{"formula": "amorphous In-Ga-O with In:Ga = 1:5", "case": "Ga atom (bonded to 4 O; 3.40 Å from the defect) at an O vacancy (charge +2; the missing O was bonded to 1 In and 2 Ga; nearest metals Ga at 2.0 Å, In at 2.4 Å, Ga at 2.5 Å, Ga at 3.4 Å and Ga at 3.7 Å)", "xc": "HSE06 on r²SCAN geometries", "remark": "such values missed their lab check; a learned potential made the glass; the structure isn't a minimum in HSE06; includes a lasting rearrangement of the glass", "C_Q(⁷¹Ga) [MHz]": 13.0}